[GGA-PBEsol] BaZnGa2Al in I-4m2, -2% uniaxial strain along [001]: computed band gap = 0.00 eV
[HSE06+D3(BJ)] monoclinic ZrSnS4 (zirconium tin sulfide) in #10: computed band gap = 0.59 eV
[MS-B86bl] monoclinic KMgCuS2 (potassium magnesium copper sulfide) in #13, +4.5% shear strain between [001] and [010]: computed band gap = 2.70 eV
[PBEsol+DMFT] orthorhombic Zr2Ti3VO2 (zirconium titanium vanadium oxide) in #44, -1.2% uniaxial strain along [010]: computed band gap = 0.00 eV